{"formula": "β-Co2SiO4", "xc": "r2SCAN+U", "electrons per atom (filled shells, Co 3d)": 7.2, "band centre from the valence band top (filled shells, Co 3d) [eV]": -2.78, "electrons per atom (filled shells, Si 3p)": 0.9, "band centre from the valence band top (filled shells, Si 3p) [eV]": -5.85, "electrons per atom (filled shells, O 2p)": 5.2, "band centre from the valence band top (filled shells, O 2p) [eV]": -4.10}
{"formula": "orthorhombic RbPb2LaCl8", "sg": "Pmmm, no. 47", "xc": "r2SCAN+rVV10", "field gradient Vzz (Rb) [×10²¹ V/m²]": 1.53, "field gradient's asymmetry (Rb)": 0.02, "quadrupole coupling size (Rb) [MHz]": 4.94, "highest NQR line (Rb) [MHz]": 2.47, "field gradient Vzz (Pb) [×10²¹ V/m²]": -8.92, "field gradient's asymmetry (Pb)": 0.78}
{"formula": "orthorhombic RbCuPdF5", "sg": "Imma, no. 74", "xc": "r2SCAN+U", "formation energy [eV/atom]": -2.04}
{"formula": "triclinic Cu3TaNbO8", "sg": "P1, no. 1", "xc": "r2SCAN", "formation energy [eV/atom]": -1.93}